First-principles data

HSE06 hybrid DFT predicts that zinc on the aluminum site near the interface of a-Al2O3 on a-InGaZn4O7 (at a depth of 0.1 Å in amorphous Al2O3 from interface 2, 4-fold coordinated by O) (remark: one site in one model; the glass itself may hold the carrier; this method missed its lab check) has a transition level above valence band of amorphous InGaZn4O7 (0/-1) of 0.83 eV, a transition level below conduction band of amorphous InGaZn4O7 (0/-1) of 1.65 eV, a transition level above valence band of amorphous Al2O3 (0/-1) of 0.92 eV and a transition level below conduction band of amorphous Al2O3 (0/-1) of 4.52 eV.
TASK predicts that O vacancy with added N near the amorphous HfO2/amorphous InGaZn4O7 interface (0.2 angstroms inside the HfO2 (amorphous) from interface 1) (remark: one site in one model; the passivant doesn't stay bonded at the defect; a nearby site is lower; a lower state of another sort isn't counted; includes a wider rearrangement of the stack; the same calculation in HSE06 missed its lab check) has a transition level above valence band of amorphous InGaZn4O7 (+5/+4) of 0.96 eV and a transition level above valence band of amorphous InGaZn4O7 (+5/+2) of 0.77 eV.